Calculated properties

- CH₃C(C)C(C)CH(a) → CH₃CC(a) + CHCC(a) on the ruthenium (10-11) surface: optB88-vdW//rev-vdW-DF2 (remark: not checked against measurements) ΔrE for separately adsorbed species -0.39 eV
- indium-vacancy–hydrogen complex near the interface of an amorphous HfO₂ film on amorphous In₃GaZn₂O₈, 3.2 Å into the amorphous In3GaZn2O8 from interface 1: DFT (r2SCAN) (remark: one site in one model; includes a wider rearrangement of the stack; not checked against measurements) binding energy Eb referenced to an isolated H atom, positive for a bound state, with the defect charge unchanged at +1 4.25 eV, binding energy Eb referenced to an isolated H atom, positive for a bound state, with the defect charge unchanged at 0 4.71 eV, energy released on binding a free H atom, with the Fermi level at the valence-band maximum of amorphous In₃GaZn₂O₈ 4.51 eV
- gaseous NbF5, 10 Pa in 100 Pa of N2: unimolecular rate theory on ωB97M(2)//PBE0-D3(BJ) (remark: the same calculation in ωB97M-V missed its lab check on main-group rates; faster routes may be missing) lg(k_upper / s⁻¹) at 100 °C, one-step unimolecular decomposition, sum over channels -55.1, lg(k_upper / s⁻¹) at 200 °C, one-step unimolecular decomposition, sum over channels -39.0, lg(k_upper / s⁻¹) at 300 °C, one-step unimolecular decomposition, sum over channels -29.1, lg(k_upper / s⁻¹) at 400 °C, one-step unimolecular decomposition, sum over channels -22.1
- the Mo2N (fcc metal with ordered N in half of its octahedral holes)(001) / hcp Ru(0001) junction, listed from the bottom up, matched at 6:17 surface cells, strained by up to 1.8%, each crystal's close-packed rows turned from the last one's by 4°: DFT (r2SCAN) (remark: an idealized interface) area-normalized net Bader charge of the bottom Mo₂N slab 1.5 e/nm², net charge per unit area of the top Ru from Bader analysis -1.5 e/nm²